Within DFT-r2SCAN, orthorhombic ZnAu2O4 (113) (space group Fddd) is found to have a surface energy per unit area of 0.80 J/m2. monoclinic SrMgB2O5 (010) (space group P21/c) was studied in DFT-r2SCAN, where its surface energy per unit area equals 0.48 J/m2. The (0001) surface of Hf4GaSn2N2 (space group P63/mmc) was studied in DFT-r2SCAN, where its surface energy per unit area equals 0.12 J/m2. monoclinic Zn23Cr7HfGeN32 (011) (space group Cm) (spin polarisation off) was studied in DFT-r2SCAN, where its surface energy per unit area equals 1.08 J/m2.